Calculated properties

Cu3Nb2O8(001) surface in P-1, slab thickness = 5.8 Å
functional: DFT-r2SCAN
remark: not the ground state
CBM depth below vacuum: 6.11 eV

Ti5TaC5 in P-1, V_C (q = 0) (site 2 of 3), 33 atoms/cell
functional: DFT-PBEsol
remark: doubtful: it relaxed to a cell whose proportions differ from the given one's by over 8%
electronic density of states near the Fermi level (within about 0.4 eV): 0.404 states/eV per atom

CrCoGe in P63/mmc
functional: DFT-HSE06
electronic density of states near the Fermi level (within about 0.4 eV): 0.338 states/eV per atom
degree of spin polarisation around EF: 29.27 %
maximum local spin moment: 2.953 Bohr magnetons

Ta3Mn in P4/mmm, vanadium incorporated on the Ta sublattice (13-fold site), sublattice concentration 1/24
functional: DFT-r2SCAN
electronic density of states near the Fermi level (within about 0.4 eV): 0.672 states/eV per atom

rock-salt ScS in Fm-3m, Mg_Sc, sublattice concentration 1/16
functional: DFT-PBEsol
ΔE_sub: 1.25 eV

Ba3Hf2ZrO9 in P-3m1, Bi_Hf, sublattice concentration 1/6
functional: BEEF-vdW
calculated largest gap near EF: 2.013 eV
calculated ε(lowest unoccupied) − ε(highest occupied): 0.341 eV

Au4Cu2Zn3(001) surface in C2/m, slab thickness = 17.7 Å
functional: DFT-PBEsol
WF: 4.65 eV

NaHgSe in C2/m
functional: PET-OMat-S (machine-learned potential)
lowest zone-center optical phonon frequency (negative if imaginary): 36.49 cm^-1

In2Ge2O7 in Fd-3m, Re_Ge, sublattice concentration 1/8
functional: DFT-r2SCAN
calculated ε(lowest unoccupied) − ε(highest occupied): 0.163 eV

NiPd5Fe2 in I4/mmm
functional: DFT-PBEsol
calculated VBM–CBM gap: 0.00 eV

Fr2N2Br in C2/m
functional: DFT-PBEsol
remark: without LO-TO splitting
ω_max(Γ): 1955 cm^-1

Y3GaN in Cmcm, V_Y (q = 0) (14-fold site), 30 atoms/cell
functional: DFT-r2SCAN
maximum host-atom displacement: 0.191 Å

TlCuBiCl6 in C2, (100) surface, 13.8 Å film
functional: PET-OMat-S (machine-learned potential)
surface formation energy: 0.14 J/m^2

SmBi2O4Cl in P4/mmm, Br substituting for Cl, 1 in 4
functional: DFT-PBEsol
ΔE_sub: 0.23 eV

Zr2VAl3 in R-3m, neutral Al-on-Zr antisite, 24-atom cell, from the pure elements
functional: r²SCAN+D3(BJ)-ATM+SOC
remark: doubtful: it includes the strain energy of another functional's geometry
defect formation energy: 0.89 eV

AgZnCdAlS4 in I-4
functional: DFT-HSE06
formation energy per atom: -0.87 eV per atom

Sc2Te in C2/m
functional: PET-MAD-S 1.6 (machine-learned potential)
cell volume per atom: 26.4 Å^3/atom

Ge3Si3N8 in P3, V_N (q = 0) (site 6 of 8), 28 atoms/cell
functional: r²SCANh
remark: doubtful: the run may have ended in a false, metastable or unconverged electronic or spin state
calculated largest gap near EF: 3.318 eV
net spin magnetic moment per cell: 0.250 Bohr magnetons
maximum local spin moment: 0.032 Bohr magnetons

Ni7Zn in Fm-3m, V_Ni (q = 0) (next to 10 Ni and 2 Zn), 32 atoms/cell
functional: DFT-HSE06
remark: doubtful: the cells may be in different spin or electronic states, so their differences needn't come from the stated change
net spin magnetic moment per cell: 19.2 Bohr magnetons
maximum local spin moment: 1.014 Bohr magnetons

Cs3RbS2 in P-4m2, O substituting for S, 1 in 16
functional: DFT-HSE06
unit cell dimension a: 5.682 Å
cell parameter along the c axis: 8.037 Å
average distance from the impurity site to the 8 nearest atoms: 3.312 Å
atomic volume change ΔΩ/Ω0: -1.577 %

CdIn4Sb4S in Cm, Te_Sb (site 4 of 4), sublattice concentration 1/12
functional: DFT (LDA)
remark: doubtful: it includes the strain energy of another functional's geometry
ΔE_sub: -0.01 eV

SrPdF5 in C2/c, Au_Pd, with 25% gold
functional: DFT-HSE06
remark: doubtful: a missing or small moment may come from starting with too little spin, or none
net spin magnetic moment per cell: 1 Bohr magnetons
maximum local spin moment: 0.620 Bohr magnetons

AgBiW2O8 in C2/m, neutral H interstitial, 24-atom cell
functional: DFT-HSE06
remark: doubtful: the result may have an error that comes from the set-up or the analysis
maximum local spin moment: 0.422 Bohr magnetons

MnFe2Al3, (101)-oriented film, thickness ≈ 8 Å, indexed as {310} in the underlying cubic cell, Ga substituted for the outermost Al
functional: AM05
total magnetic moment per atom: 0.75 μ_B/atom

KGa3 in F222, Ge_Ga (6-fold site), sublattice concentration 1/18
functional: PET-OMAD-S (machine-learned potential)
ΔE_sub: 0.28 eV

Au2CuAgGe8P8 in P2
functional: DFT-r2SCAN
cell volume per atom: 19.0 Å^3/atom

Sc2Ni4GaGe3 in P-4m2
functional: DFT-HSE06
electronic density of states near the Fermi level (within about 0.4 eV): 0.451 states/eV per atom

SrLaAg2Ge2 in P-3m1, V_Sr (q = 0), 24 atoms/cell
functional: DFT-PBEsol
electronic density of states near the Fermi level (within about 0.4 eV): 0.706 states/eV per atom

Au2Cu(001) surface in I4/mmm, slab thickness = 11.4 Å
functional: EAM (force field)
surface formation energy: 1.15 J/m^2

Nb3Te2 in I4/mmm, P substituting for Te, 1 in 10
functional: r²SCAN+D3(BJ)
electronic density of states near the Fermi level (within about 0.4 eV): 0.528 states/eV per atom

Bi2S2Te in R3m, Ti_Bi (next to 3 S and 3 Te), sublattice concentration 1/14
functional: DFT (LDA)
remark: doubtful: the moment doesn't fit the electron count, so bands are partly filled on this k-mesh
net spin magnetic moment per cell: 0.501 Bohr magnetons
maximum local spin moment: 0.355 Bohr magnetons

CoPd2 in C2/m
functional: HSE03
calculated VBM–CBM gap: 0.00 eV